Calculated properties

r2SCAN+rVV10 run on benzotriazole adsorbed on fluorinated monoclinic HfO2(-111), with 18.3 F per nm², 0.76 intact molecules per nm² (remark: the surface is metastable, as it has a lower form; a bond of the surface opens) finished: shortest N-Hf bond length between adsorbate and surface = 2.31 Å, largest change in N-N bond length on adsorption = -0.042 Å, maximum adsorption-induced C–N bond length change = -0.013 Å, maximum adsorption-induced N–H bond length change = 0.010 Å